At the rVV10 level, Te substituting for I (site 2 of 3) in ZrI2Cl [Amm2] (1 in 16) shows a near-Fermi-level density of states (DOS, window half-width ≈ 0.4 eV) of 0.431 states/eV per atom.
According to HSE06, a neutral vacancy on the cobalt sublattice in cubic Co4InSe8 [F-43m] (26-atom cell) has a near-Fermi-level density of states (DOS, window half-width ≈ 0.4 eV) of 0.376 states/eV per atom.
According to PBEsol, orthorhombic Zr2CoNiSi2 [Pmc21] has a near-Fermi-level density of states (DOS, window half-width ≈ 0.4 eV) of 0.669 states/eV per atom and a mixing energy relative to ZrCoSi and ZrNiSi in the Pnma structure of 8.423 meV atom⁻¹.
At the r2SCAN level, Mg3Sc5MnSi6 [Amm2] (close pair) shows a near-Fermi-level density of states (DOS, window half-width ≈ 0.4 eV) of 0.390 states/eV per atom, a spin polarization near EF of 9.68 %, a total spin moment per cell of 7.173 μ_B, a largest single-site spin moment (m_max) of 3.995 μ_B and an energy change ΔE on forming the pair from isolated defects of -0.159 eV.
According to BEEF-vdW, orthorhombic V12Al3Sn [Pmmm] has a near-Fermi-level density of states (DOS, window half-width ≈ 0.4 eV) of 1.345 states/eV per atom.
At the HSE06 level, a neutral vacancy on the platinum sublattice in tetragonal Co3Pt [I4/mmm] (32-atom cell) (remark: doubtful: the cells may be in different spin or electronic states, so their differences needn't come from the stated change) shows a near-Fermi-level density of states (DOS, window half-width ≈ 0.4 eV) of 0.267 states/eV per atom, a spin polarization near EF of -29.01 %, a total spin moment per cell of 52.08 μ_B and a largest single-site spin moment (m_max) of 2.278 μ_B.
At the r2SCAN level, a neutral vacancy on the germanium sublattice (4-fold site) in tetragonal Ba2Pd4AuGe3 [P-4m2] (30-atom cell) shows a near-Fermi-level density of states (DOS, window half-width ≈ 0.4 eV) of 0.448 states/eV per atom.
According to HSE06, Sn substituting for Al in Mo3Al2C [P4132] (1 in 16) (remark: doubtful: the cells may differ in a second way, such as a distortion that only some of them made, so their differences needn't come from the stated change) has a near-Fermi-level density of states (DOS, window half-width ≈ 0.4 eV) of 0.459 states/eV per atom.
At the GFN1-xTB (tight binding) level, a neutral S vacancy (site 1 of 2) in Pt4S2Se5Te [P3m1] (36-atom cell) shows a near-Fermi-level density of states (DOS, window half-width ≈ 0.4 eV) of 0.345 states/eV per atom.
At the optB88-vdW level, Co substituting for Pt in PtNiAl3 [P3m1] (1 in 6) shows a near-Fermi-level density of states (DOS, window half-width ≈ 0.4 eV) of 0.263 states/eV per atom.
According to r²SCAN+SOC, a zirconium dopant on a tantalum site in tetragonal TaMoN [P4/nmm] (1 in 8) has a near-Fermi-level density of states (DOS, window half-width ≈ 0.4 eV) of 0.256 states/eV per atom.
At the HISS level, hexagonal La5ZnPb3 [P63/mcm] shows a near-Fermi-level density of states (DOS, window half-width ≈ 0.4 eV) of 0.816 states/eV per atom.
At the r2SCAN level, a selenium dopant on a sulfur site in tetragonal Sc2InS4 [I41/amd] (1 in 16) shows a near-Fermi-level density of states (DOS, window half-width ≈ 0.4 eV) of 0.384 states/eV per atom.
At the r2SCAN level, Ba2Au3 [R-3m] shows a near-Fermi-level density of states (DOS, window half-width ≈ 0.4 eV) of 0.481 states/eV per atom.
According to r2SCAN, neutral xenon at an interstitial site in hexagonal Y8Te [P-62m] (27-atom cell) has a near-Fermi-level density of states (DOS, window half-width ≈ 0.4 eV) of 1.059 states/eV per atom.
At the r2SCAN level, a rhenium dopant on a niobium site in alpha-NbPd3 (1 in 9) shows a near-Fermi-level density of states (DOS, window half-width ≈ 0.4 eV) of 0.519 states/eV per atom.
According to HSE06, a neutral Hf vacancy (14-fold site) in Hf6MnAs2 [P31m] (27-atom cell) has a near-Fermi-level density of states (DOS, window half-width ≈ 0.4 eV) of 0.462 states/eV per atom, a spin polarization near EF of 3.41 %, a total spin moment per cell of 7.904 μ_B and a largest single-site spin moment (m_max) of 3.501 μ_B.
According to AM05, rhombohedral PdAu2Sn3 [R-3c] has a near-Fermi-level density of states (DOS, window half-width ≈ 0.4 eV) of 0.367 states/eV per atom.
According to r²SCAN+rVV10, monoclinic Ti2ZrMoSe8 [C2/m] has a near-Fermi-level density of states (DOS, window half-width ≈ 0.4 eV) of 0.308 states/eV per atom, a spin polarization near EF of 50.54 % and a largest single-site spin moment (m_max) of 1.598 μ_B.
According to r2SCAN, a vanadium dopant on a tantalum site (site 2 of 2) in tetragonal Ta2W3TiC6 [P4mm] (1 in 8) has a near-Fermi-level density of states (DOS, window half-width ≈ 0.4 eV) of 0.401 states/eV per atom.
At the rVV10 level, a scandium dopant on a molybdenum site (next to 5 Se and 1 Te) in triclinic NbMo3Se7Te [P1] (1 in 6) shows a near-Fermi-level density of states (DOS, window half-width ≈ 0.4 eV) of 0.642 states/eV per atom.
At the PBEsol level, Mo3Cu4Al4 [Cm] shows a near-Fermi-level density of states (DOS, window half-width ≈ 0.4 eV) of 0.528 states/eV per atom.
According to r2SCAN, tetragonal Ti4AgAu3Zn8 [I4/mmm] has a near-Fermi-level density of states (DOS, window half-width ≈ 0.4 eV) of 0.818 states/eV per atom.
According to HISS, cubic Mo6IrCu [Pm-3] has a near-Fermi-level density of states (DOS, window half-width ≈ 0.4 eV) of 0.836 states/eV per atom.